CoO(OH) (cobalt oxyhydroxide) [#160]; r²SCAN+rVV10; magnetic moment per atom: 0.00 μB per atom
Hf₃W₆Si₁₀O₃₅ [#5]; r²SCAN+U; mass density: 6.32 g/cm^3; formation energy ΔEcp relative to the most competing phases: 133 meV atom⁻¹
SnV₂O₅ [#15]; r²SCAN+U (remark: not an altermagnet); current spin polarization P (maximized over direction): 0.00 %; largest altermagnetic band splitting: 0.00 eV; mean altermagnetic band splitting: 0.000 eV
Mn₂Si₃O₈ [#17]; HSE06; calculated Eg^dir: 2.64 eV
LiGa₂VN₄ [#31]; r²SCAN; formation energy from the elements: -0.79 eV per atom
CoRu4Rh3 [P-6m2]; r²SCAN; B0: 295 GPa
Gd₃O₄ [#62]; r²SCAN; formation energy from the elements: -3.45 eV per atom
W₂MoSi₃ [#129]; r²SCAN; modulus of rigidity: 173.2 GPa; elastic modulus: 422 GPa
FeInHf₂O₆ [#2]; r²SCAN+U; formation energy from the elements: -2.85 eV per atom
Cu₂MgGeSe₄ [#82]; HSE06; calculated energy gap: 1.30 eV
NiS₂ (nickel disulfide) [#58]; r²SCAN; mass density: 4.35 g/cm^3; formation energy ΔEcp relative to the most competing phases: 8 meV atom⁻¹; cohesive energy Ec: 3.94 eV per atom; vs observed: NiS2 (vaesite, Pa-3): density = 4.45 g/cm³ (calculated from X-ray cell)
HgNiSe₂ [#140]; r²SCAN+rVV10; formation energy from the elements: -0.11 eV per atom
IrO(AsO₄) [#2]; r²SCAN+rVV10; formation energy from the elements: -0.92 eV per atom
CeCuCl₆ [#13]; r²SCAN+U; magnetic moment per atom: 0.00 μB per atom
Fe2TiO5 [C2/m]; HSE06, on the structure from r²SCAN+U; ε_inf: 4.73
PtOF₂ [#36]; r²SCAN+rVV10; mass density: 8.84 g/cm^3; formation energy ΔEcp relative to the most competing phases: 3 meV atom⁻¹; cohesive energy Ec: 3.85 eV per atom
Sr₂CoPdAs₂ [#187]; GGA-PBEsol; calculated energy gap: 0.00 eV
delafossite CuCoO2 [R-3m], (11-20) surface, no spin; r²SCAN; E_surf: 1.77 J/m2
ordered AgIn₀.₅Al₀.₅O₂ [#7]; r²SCAN; calculated Eg^dir: 0.66 eV
InZrTaN₄ [#160]; r²SCAN; mass density: 7.80 g/cm^3; cohesive energy Ec: 6.02 eV per atom; total DOS at the Fermi energy: 0.10 per eV per atom
Fe5Sn [P-3m1]; r²SCAN; largest site-resolved magnetic moment: 2.87 μ_B; magnetization: 1.93 T; unsigned degree of spin polarisation at EF: 36 %; lowest energy among non-FM spin configurations, referenced to FM: 70 meV per magnetic atom
Cu₂NiF₈ [#13]; r²SCAN+U; largest site-resolved magnetic moment: 1.64 μ_B; magnetization: 0.00 T; lowest energy among non-FM spin configurations, referenced to FM: -134 meV per magnetic atom
In₂AlAsP₂ [#119]; r²SCAN+rVV10; magnetic moment per atom: 0.00 μB per atom
TiNb₄Te₂S₆ [#194]; GGA-PBEsol; B0: 94 GPa